Simulation summary

Crystal, Symmetry, Theory, Result
Ba8Pd2In, C2/m, DFT-r2SCAN, "electrons per atom (filled shells, Ba 5p) 6.0; band centre from the Fermi level (filled shells, Ba 5p) -14.48 eV; electrons per atom (filled shells, Pd 4d) 9.7; band centre from the Fermi level (filled shells, Pd 4d) -2.78 eV; electrons per atom (filled shells, In 5s) 1.7; band centre from the Fermi level (filled shells, In 5s) -4.83 eV"
Sc2TiTe4, C2/m, r²SCAN+rVV10, "electrons per atom (filled shells, Te 5p) 4.6; band centre from the valence band top (filled shells, Te 5p) -3.18 eV"
MnFeAlS4, P4122, DFT-r2SCAN, "electrons per atom (filled shells, Mn 3d) 5.3; band centre from the valence band top (filled shells, Mn 3d) -2.89 eV; electrons per atom (filled shells, Fe 3d) 6.0; band centre from the valence band top (filled shells, Fe 3d) -4.72 eV; electrons per atom (filled shells, Al 3p) 1.7; electrons per atom (filled shells, S 3p) 4.9"
CuVF6, P-1, DFT-r2SCAN, "electrons per atom (filled shells, Cu 3d) 9.1; band centre from the valence band top (filled shells, Cu 3d) -2.34 eV; electrons per atom (filled shells, V 3d) 2.7; band centre from the valence band top (filled shells, V 3d) -4.38 eV; electrons per atom (filled shells, F 2p) 5.6; band centre from the valence band top (filled shells, F 2p) -4.77 eV"
YHf4Ir5, P4/mmm, DFT-r2SCAN, "electrons per atom (filled shells, Y 4d) 2.1; band centre from the Fermi level (filled shells, Y 4d) -2.58 eV; electrons per atom (filled shells, Hf 5d) 2.9; band centre from the Fermi level (filled shells, Hf 5d) -3.83 eV; electrons per atom (filled shells, Ir 5d) 8.0; band centre from the Fermi level (filled shells, Ir 5d) -3.47 eV"
Zr2Ru5GaB2, P4/mbm, DFT-r2SCAN, "electrons per atom (filled shells, Zr 4d) 2.8; band centre from the Fermi level (filled shells, Zr 4d) -2.66 eV; electrons per atom (filled shells, Ru 4d) 7.3; band centre from the Fermi level (filled shells, Ru 4d) -2.50 eV; electrons per atom (filled shells, Ga 4s) 1.1; band centre from the Fermi level (filled shells, Ga 4s) -7.09 eV"
Pb2In(PO4)(P2O7), P21/c, DFT-r2SCAN, "electrons per atom (filled shells, Pb 6s) 1.9; band centre from the valence band top (filled shells, Pb 6s) -4.65 eV; electrons per atom (filled shells, Pb 6p) 0.8; band centre from the valence band top (filled shells, Pb 6p) -3.34 eV; electrons per atom (filled shells, In 5s) 0.5; band centre from the valence band top (filled shells, In 5s) -6.46 eV"
Zr3PdPt2ZnGa2, Amm2, DFT-r2SCAN, "electrons per atom (filled shells, Zr 4d) 3.0; band centre from the Fermi level (filled shells, Zr 4d) -2.66 eV; electrons per atom (filled shells, Pd 4d) 9.2; band centre from the Fermi level (filled shells, Pd 4d) -3.82 eV; electrons per atom (filled shells, Pt 5d) 8.8; band centre from the Fermi level (filled shells, Pt 5d) -4.20 eV"